Nb₂B₃ (space group Cmcm), orientation-averaged, single crystal, diffuse surface scattering (p = 0)
functional: r2SCAN + a Boltzmann size-effect model
remark: not checked against measurements; its bulk resistivity comes from a calculation that missed its lab check
electrical resistivity at T = 295 K for a square cross-section interconnect line with 5 nm width: 35.2 μΩ-cm
electrical resistivity at T = 295 K for a square cross-section interconnect line with 10 nm width: 23.6 μΩ-cm
electrical resistivity at T = 295 K for a square cross-section interconnect line with 20 nm width: 17.8 μΩ-cm
electrical resistivity at T = 295 K for a square cross-section interconnect line with 50 nm width: 14.4 μΩ-cm

first activated complex formed as HF splits the scandium–nitrogen bond of Sc(OH)₂(H₂O)-NHSc(OH)₂(H₂O) (a cluster mimicking ScN) in aqueous solution, 3 further explicit waters, etchant at 1 mol/L, a path on which the metal first binds the new group; at this point: Sc-F forms
functional: B3LYP-D4/C-PCM
r(Sc–N_leaving): 2.203 Å
magnitude of the unstable-mode frequency: 93 cm⁻¹
Sc···F distance for the bond being formed: 3.136 Å
bond angle between the attacking and departing groups: 80 degrees

polar orthorhombic (Pca21) Hf₀.₅Zr₀.₅O₂ with Ge on 6.25% of the cation sites, uniform switching through the tetragonal structure, (001) film, ε_biax = 0%, one quasirandom Hf₁₅Zr₁₅Ge₂O₆₄ cell
functional: GGA-PBEsol
remark: the same calculation in r2SCAN+rVV10 missed its lab check; the tetragonal structure is distorted; real films switch at far lower fields
E_c (intrinsic, max. path slope, forward): 8.8 MV/cm
E_c (intrinsic, max. path slope, backward): 9.7 MV/cm

Si-I, Si interstitial (Siᵢ), charge +1, spin 1/2, about C3v symmetry, nucleus: Si with 4 Si at 2.35 to 2.37 Å, 4.49 Å from the atom with the most spin, mean of 3 alike
functional: PBEsol on HSE06 geometries
remark: this charge is never the stable one
local spin population from Voronoi analysis: 0.021 electrons

gas-phase reaction SiH3(iBu) → SiH2 + isobutane
functional: CCSD(T)//PBE0-D3(BJ)
ΔH_rxn at 298 K: 216.8 kJ mol⁻¹

gas-phase dissociative electron attachment e⁻ + Se(SiMe3) → Se + SiMe3⁻
functional: ωB97M-V//ωB97X-D3(BJ)
remark: not checked against measurements
thermochemical threshold E_th(0 K): 2.59 eV

amorphous Al2O3 with 7.2 OH per nm², reaction [C4H7O2]* + MoCl5 → Cl* + [C4H7O2]MoCl4* at a full inhibitor layer of butanoic acid (bound by nPrCOOH + OH* → C4H7O2* + H2O; 4.5 per nm²), less one molecule per cell,, 1.11 nm² cell
functional: HSE06-D3(BJ)//r2SCAN+rVV10
remark: not checked against measurements; an unconfirmed saddle; its electronic state is in doubt; one patch of a glass that a learned potential made; the reference layer relaxed to a lower form; the slab has a lower form
transition-state level, with the zero of energy at the separated reactants: 0.74 eV
activation barrier relative to the adsorbed state: 2.22 eV

gaseous Al(SiH3)Cl⁺, singlet, cation of: chloro(silyl)aluminium
functional: ωB97X-D3(BJ)
d(Al–Si): 2.450 Å
d(Al–Cl): 2.017 Å
Cl–Al–Si valence angle: 180 degrees

OH adsorbed on F-precovered Mo(110) with 7.1 F atoms per nm², lateral cell area: 1.12 nm²
functional: rev-vdW-DF2
shortest O–Mo bond length between adsorbate and surface: 2.12 Å
O–H bond length in the adsorbate: 0.98 Å

aniline adsorbed on bare hexagonal La2O3(0001), molecular adsorption, coverage 0.83 nm⁻²
functional: r2SCAN+rVV10
adsorption energy, defined as E(adsorbate/surface) − E(surface) − E(free adsorbate): -1.16 eV

NiAl (space group Pm3̄m), freestanding 4.05-nm-thick (110)-oriented thin film, thickness of 20 atomic planes
functional: PBEsol on rescaled r2SCAN geometries
remark: not checked against measurements
energy per atom relative to the bulk crystal at 0 K: 0.065 eV per atom
effective surface energy γ_eff at 0 K (excess energy per nominal area): 1.81 J/m^2

the reaction CH3C* → CH2C* + H* on Co/Si-terminated CoSi(100)
functional: harmonic transition-state theory on RPBE//rev-vdW-DF2
log10 of the forward rate constant in s⁻¹ at 200 °C: 4.6
log10 of the forward rate constant in s⁻¹ at 300 °C: 5.9
log10 of the forward rate constant in s⁻¹ at 400 °C: 6.9
base-10 logarithm of the per-site reverse rate constant in s⁻¹ at 300 °C and unit coverages: 9.1

gas-phase dissociative electron attachment e⁻ + Mo(NtBu)(OH)2 → Mo(NtBu)(OH) + OH⁻
functional: r2SCAN-D4//ωB97X-D3(BJ)
remark: not checked against measurements; a ground state's spin is unsure
thermochemical threshold E_th(0 K): 2.49 eV

subsurface interstitial O under the ferromagnetic Co(0001) surface, most stable subsurface site within 2.15 Å of the surface, 2.1 O per nm²
functional: RPBE on rescaled rev-vdW-DF2 geometries
remark: the same calculation in rev-vdW-DF2 missed its lab check on pure metals
absorption energy (O referenced to gas-phase H₂O − H₂, negative = exothermic): 2.62 eV
energy with respect to surface-adsorbed O: 2.62 eV

fragmentation Ta(NH)I₄(a) → TaI₄(a) + NH(a) on (101̄1)-oriented ε-TaN with nitrogen termination
functional: r2SCAN+rVV10//rev-vdW-DF2
remark: this method puts whole depositions too far uphill
surface reaction energy ΔE, each adsorbate in its own cell: -0.16 eV

amorphous SiO₂ surface with an OH density of 4.1 nm⁻², trimethylaluminium adsorbed on a full inhibitor layer of bis(dimethylamino)dimethylsilane (bound by SiMe2(NMe2)2 + H* → SiC4H12N* + C2H7N; 2.1 per nm²), slab cell with a surface area of 1.45 nm²
functional: HSE06-D3(BJ)//r2SCAN+rVV10
remark: not checked against measurements; one patch of a glass that a learned potential made; the slab has a lower form
non-dissociative adsorption energy (negative if bound): -1.21 eV

gas-phase dissociative ionization e⁻ + Mg(OH)(OiPr) → Mg(OiPr) + OH⁺ + 2 e⁻
functional: ωB97M-V//ωB97X-D3(BJ)
remark: not checked against measurements
thermochemical threshold E_th(0 K): 17.64 eV

Re2Al (space group I4/mmm), off-center C on Re's site
functional: r²SCAN
remark: not checked against measurements
formation energy above that of the most favorable C site, at the Re-rich extreme where the formation energy of a native defect falls to zero: 1.62 eV
formation energy above that of the most favorable C site, at the Al-rich extreme where the formation energy of a native defect falls to zero: 0.71 eV
ΔE_f relative to the most stable C site (midpoint chemical potentials): 1.17 eV

amorphous Si₃N₄ film surface with NH₂ and NH site densities of 4.3 and 4.3 nm⁻², respectively, reaction N-[C2H6ClSi]* + MoO2Cl2 → N-MoOCl2(O[C2H6ClSi])* at a full inhibitor layer of dichlorodimethylsilane (bound by SiMe2Cl2 + H* → SiC2H6Cl* + HCl; 2.6 per nm²), less one molecule per cell,, 1.16 nm² slab cell, gas phase at 10 Pa
functional: transition-state theory on HSE06-D3(BJ)//r2SCAN+rVV10
remark: not checked against measurements; its edge-sharing tetrahedra may be unusually reactive; one patch of a glass that a learned potential made; the slab has a lower form; with estimated vibrations
log10 of the site-normalized net reaction rate in s⁻¹ at 250 °C, with competing channels neglected: -15.1
log10 of the site-normalized net reaction rate in s⁻¹ at 400 °C, with competing channels neglected: -11.6
log10 of the site-normalized net reaction rate in s⁻¹ at 550 °C, with competing channels neglected: -9.6

4H-SiC (space group P6₃mc), vacancy–Cl complex (Va_{Si}–Cl_{C}), 4H polytype, charge 0, spin 1/2, on the hexagonal site of C and the quasi-cubic site of Si, about C1 symmetry, nucleus: Si with 4 C at 1.83 to 1.90 Å, 1.83 Å from the atom with the most spin
functional: PBEsol on HSE06 geometries
local spin population from Voronoi analysis: 0.011 electrons

hexagonal GaN, vacancy–Si complex (Va_{Ga}–Si_{Ga}), charge +1, spin 3/2, about C1 symmetry, nucleus: Ga with 4 N at 1.92 to 1.98 Å, 4.75 Å from the atom with the most spin
functional: HSE06
remark: a state with opposed spins is lower; the ground state is unsure
⁶⁹Ga quadrupole coupling constant: -15.2 MHz
quadrupole asymmetry parameter: 0.39
local spin population from Voronoi analysis: -0.006 electrons
s contribution to the site's PAW-sphere spin magnetisation: -0.006 electrons
N_p↑ − N_p↓ in the atom's PAW sphere: -0.012 electrons
d contribution to the site's PAW-sphere spin magnetisation: 0.008 electrons

InGaZnO4 (space group P2/m), interstitial N, Ga and Zn ordered in rows, charge 0, C1 but nearly Cs symmetry, local vibrational mode: the highest of 2, mainly a stretch of O-N
functional: HSE06 at r2SCAN's lattice
remark: its lab check passed, but had no case like this
harmonic vibrational frequency: 1246 cm⁻¹

baddeleyite (ZrO₂), substitutional Te impurity at the O site (Te_{O}), charge 0, on the O site with 3 Zr at 2.05 to 2.16 Å, atom: Zr with 7 O at 2.04 to 2.37 Å and 1 Te at 3.37 Å, 3.4 Å from the defect
functional: r²SCAN
ground-state q_Bader(Zr): 2.65 e
Bader charge difference Δq of Zr (defective minus pristine crystal): -0.01 e

4H-SiC(112̄0)/SiO₂ interface structure, Si dangling bond (backed by three C) (charge 0; spin moment 1 μB; 0.8 Å into the 4H-SiC from the interface; nearest its centre are Si at 0.0 Å, C at 1.8 Å and C at 1.9 Å) in a stack
functional: PBEsol on HSE06 geometries
remark: atoms' shifts narrowly missed their lab check; one small model of the interface
defect-induced initial-state Si 2p core-level shift for one atom 0.0 Å from the defect center: 0.25 eV
defect-induced initial-state C 1s core-level shift for one atom 1.8 Å from the defect center: 0.13 eV
mean defect-induced chemical shift of the carbon 1s binding energy (initial state, 2 atoms at 1.9 Å from the defect centre): 0.12 eV
defect-induced initial-state O 1s core-level shift for one atom 2.4 Å from the defect center: -0.03 eV
defect-induced initial-state Si 2p core-level shift for one atom 2.7 Å from the defect center: 0.01 eV
defect-induced initial-state Si 2p core-level shift for one atom 2.9 Å from the defect center: 0.00 eV